Simulation summary

Formula	Case	Method	Remark	Result
amorphous SiO2 with 4.1 OH per nm²	reaction O-H* + Hf(OiPr)4 → O-Hf(OiPr)3* + iPrOH (Hf(OiPr)4 = tetraisopropoxohafnium) at a full inhibitor layer of bis(dimethylamino)dimethylsilane (bound by SiMe2(NMe2)2 + H* → SiC4H12N* + C2H7N; 2.1 per nm²), less one molecule per cell,, 1.45 nm² cell	ωB97M-V//r2SCAN+rVV10	not checked against measurements; an unconfirmed saddle; crowded by its periodic images; one patch of a glass that a learned potential made; the reference layer relaxed to a lower form; the slab has a lower form	activation energy Ea referenced to the adsorbed state 0.18 eV
H-covered Si(111) with one adatom bound to each topmost Si	etch step (*Si)3Si• + PF5(g) → (*Si)3SiF + PF4(g) (the dangling bond taking F from PF5), 1.15 nm² cell	HSE06-D3(BJ)//r2SCAN+rVV10 with a ωB97M-V cluster correction	r2SCAN+rVV10 missed its lab check on barriers; semilocal DFT tends to lower or remove radicals' barriers	forward barrier from the adsorbed state 1.18 eV; transition-state energy relative to the separated reactants 0.97 eV; transition-state energy relative to the adsorbed products 1.44 eV; overall activation energy (maximum energy rise from any state to any later state, desorption included) 1.18 eV
amorphous Al2O3 with 7.2 OH/nm²	reaction SiH3Cl → SiH3* + Cl*, 1.11 nm² cell	rev-vdW-DF2//r2SCAN+rVV10	r2SCAN+rVV10 missed its lab check on barriers; a lower path may exist; includes a surface proton's move; one patch of a glass that a learned potential made; the slab has a lower form	activation energy Ea referenced to the adsorbed state 1.21 eV
otherwise H-covered Si(110)	reaction Si2H6(g) → Si2H5* + H* (dissociative adsorption) at two bonded surface atoms (bare Ge and bare Ge), 1.25 nm² cell	HSE06-D3(BJ)//r2SCAN+rVV10 with a CCSD(T) cluster correction	r2SCAN+rVV10 missed its lab check on barriers	Ea (relative to the adsorbed state) 0.71 eV; transition-state energy relative to the separated reactants 0.25 eV; backward reaction barrier 2.20 eV; max(Ej − Ei) over all states i and later states j of the reaction path 0.71 eV
β-Si3N4(0001) with 6.0 × 10¹⁴ NH2/cm² and 6.0 × 10¹⁴ NH/cm²	etch step (*N)2(*NH)SiBr + HF(g) → (*N)2SiBrF···*NH2 (HF adding across the Si-N back bond (to *NH)), 1.50 nm² cell	HSE06-D3(BJ)//r2SCAN+rVV10 with a CCSD(T) cluster correction	r2SCAN+rVV10 missed its lab check on barriers; a higher saddle may lie on the way	forward barrier from the adsorbed state 1.67 eV; transition-state energy relative to the separated reactants 1.07 eV